First-principles data

| crystal | space group | case | method | remark | result |
|---|---|---|---|---|---|
| S3 Se5 Ta1 W3 | No. 1 | substitutional vanadium impurity at the tungsten site (next to 1 S and 5 Se), substituted fraction x = 1/6 | HSE06+D3(BJ) | doubtful: it includes the strain energy of another functional's geometry | energy of substitution -0.04 eV |
| Cs2 La2 S1 Se3 | No. 156 | substitutional arsenic impurity at the selenium site (site 2 of 3), 16.7% As-doped | Hartree-Fock | - | net spin magnetic moment per cell 1 μB; max. atomic spin moment m$_s$ 0.541 μB |
| Al1 Co1 Ti1 | No. 107 | - | r²SCAN | - | density of states within about 0.2 eV of the Fermi energy 0.923 states/eV per atom; mean Fermi velocity ⟨v$_F$⟩ 2.250 10⁵ m/s |
| Ge2 P8 Si1 Sn1 Zn4 | No. 8 | - | HSE06 | doubtful: it includes the strain energy of another functional's geometry | energy of mixing ΔE$_{mix}$ (reference states: Zn$_2$SiGeP$_4$ and Zn$_2$SnGeP$_4$, both in space group Pm) 2.522 meV atom⁻¹ |
| hexagonal ZrO | - | - | MACE-MPA-0 (machine-learned potential) | - | formation energy -2.46 eV/atom |
| α-Li2IrO3 | C2/m | Bi substituting for Ir, 1 in 6 | AM05 | doubtful: it includes the strain energy of another functional's geometry | energy of substitution -0.49 eV |
| Ca1 Fe1 Ni1 Si2 | No. 119 | substitutional zinc impurity at the iron site, substituted fraction x = 1/5 | PBEsol | - | energy of substitution 0.69 eV |
| Cu1 Gd2 O4 | No. 64 | neutral antisite gadolinium on the copper sublattice, 28-site supercell, all Δμ = 0 relative to the elemental phases | PET-OMat-S (machine-learned potential) | - | ΔE$_f$ -4.26 eV |
| BaTi4S8 | R-3m | - | r²SCAN | - | formation energy -1.77 eV/atom |
| Mg2 Sr3 | No. 123 | - | MS-PBEl | - | density of states within about 0.2 eV of the Fermi energy 0.995 states/eV per atom |
| K2 O6 Ru1 Sc1 | No. 225 | substitutional strontium impurity at the potassium site, substituted fraction x = 1/8 | TPSS | - | density of states within about 0.4 eV of the Fermi energy 0.448 states/eV per atom |
| Ni1 Sc1 Sn1 | No. 62 | - | HSE06 | doubtful: it includes the strain energy of another functional's geometry | formation energy -0.72 eV/atom |
| C7 Hf3 Nb3 Ti1 | No. 8 | - | r²SCAN | - | a 5.551 Å; lattice constant b 3.205 Å; lattice constant c 18.36 Å |
| Al5 Fe1 Mn4(110) surface | No. 123 | t$_{film}$ = 7.9 Å | PBEsol | - | calculated VBM–CBM gap 0.00 eV |
| Fe5 Hf4 Zr1(110) surface | No. 123 | t$_{film}$ = 8.8 Å | r²SCAN | - | total magnetic moment per atom 0.39 Bohr magnetons per atom |
| NaH3Co2Mo2O10 | C2/m | - | PBEsol | - | max. atomic spin moment m$_s$ 2.505 μB |
| Mg8 Y1 Zn4 | No. 139 | substitutional cadmium impurity at the magnesium site (14-fold site), substituted fraction x = 1/32 | PET-OMAD-S (machine-learned potential) | - | energy of substitution -0.19 eV |
| β-Mn-type Mo$_3$Al$_2$C | - | - | rev-vdW-DF2 | - | density of states within about 0.4 eV of the Fermi energy 0.677 states/eV per atom |
| wurtzite AlN | P63mc | Br substituting for N, 1 in 36 | MACE-MPA-0 (machine-learned potential) | - | energy of substitution 4.54 eV |
| Co1 W1(11$\bar{2}$0) surface | No. 166 | t$_{film}$ = 8.0 Å | CHGNet 0.3.0 (machine-learned potential) | - | surface energy σ 2.10 J m⁻² |
| AlB2-type UB$_2$ | - | substitutional niobium impurity at the uranium site, substituted fraction x = 1/12 | HSE06 | - | density of states within about 0.4 eV of the Fermi energy 0.491 states/eV per atom |
| As4 Ni1 Pd3 Zr3 | No. 6 | neutral palladium vacancy (next to 4 As), 33-site supercell, all Δμ = 0 relative to the elemental phases | r²SCAN | - | ΔE$_f$ 0.88 eV |
| As1 Cu1 In2 Se2(100) surface | No. 119 | t$_{film}$ = 6.3 Å | GAM | doubtful: it includes the strain energy of another functional's geometry | surface energy σ 0.40 J m⁻² |
| In4SbSe3 | I4/mmm | (100) surface, 8.8 Å film | HSE06 | - | calculated VBM–CBM gap 0.00 eV |